When S solutes at the coherent Σ3 (112) twin, tilt axis [1-10], in bcc W (substituting for W, 2.71 solute atoms per nm²) is calculated with r2SCAN + Landauer transport (remark: this method missed its lab check on pure metals' clean boundaries; may not be converged), the solute-induced increase in specific grain boundary resistance is 0.33 fΩ m², the specific resistance is 1.33 fΩ m², the mean probability of electron backscattering at the interface is 52.6 % and the Landauer conductance divided by cross-sectional area is 0.3968 ×10¹⁵ S/m².